Within HSE, indium substituting for aluminum in LaAlO3 (lanthanum aluminum oxide) in Imma, orthorhombic (1-in-12 replacement) is found to have a ΔE_sub of 5.51 eV.
Within r²SCAN, a substitutional antimony impurity in W (1-in-32 replacement) (remark: doubtful) is found to have a ΔE_sub of 1.90 eV.
Within LDA, platinum substituting for cobalt in V2Mn3CoSi2 (vanadium manganese cobalt silicide) in R3m, rhombohedral (1-in-4 replacement) (remark: doubtful: it includes the strain energy of another functional's geometry) is found to have a ΔE_sub of 0.57 eV.
Within LDA, bromine substituting for selenium (site 5 of 5) in Pt3ZrSe5Te3 in P3m1, trigonal (1-in-15 replacement) (remark: doubtful: it includes the strain energy of another functional's geometry) is found to have a ΔE_sub of -0.53 eV.
La6Ru2Zn in C2/m was studied in MACE-MPA-0 (machine-learned potential) (remark: without LO-TO splitting), where its top zone-centre optical mode equals 145 cm^-1.
Within TPSS, the (010) facet of KCl2 (potassium chloride) in C2/m, monoclinic (6.5 Å thick) (remark: doubtful: it includes the strain energy of another functional's geometry) is found to have a γ_surf of 0.26 J/m².
Within HSE, a slab cut parallel to the (0001) plane of Co3Zn2Ge2 (cobalt zinc germanide) (≈13-Å-thick layer with the outermost Zn substituted by Ag, indices in the ordered crystal's lattice basis) is found to have a calculated energy gap of 0.00 eV.
Within LDA, a neutral missing aluminum atom (site 2 of 2) in Ru-Pt-Cu-Al compound RuPt2CuAl2 in P-4m2, tetragonal (supercell size: 24 atoms, reference: pure elements) (remark: doubtful: it includes the strain energy of another functional's geometry) is found to have a ΔEf of 3.83 eV.
Within GGA-PBEsol, the (100) surface of TbIr2Si2 in P4/nmm (6.1 Å film) is found to have a magnetic moment of 1.16 μ_B/atom.
CsKS (cesium potassium sulfide) in P4/nmm, tetragonal was studied in GGA-PBEsol, where its compression modulus equals 18 GPa.
SnSrCs2GeSe4 in Cm, monoclinic was studied in revTPSS (remark: doubtful), where its orientationally averaged effective hole mass (harmonic average) equals 0.537 mₑ.
Iodine substituting for tellurium (site 5 of 5) in Zn3Be3SeTe5 in P3m1, trigonal (1-in-15 replacement) was studied in HSE (remark: doubtful: it includes the strain energy of another functional's geometry), where its ΔE_sub equals 1.96 eV.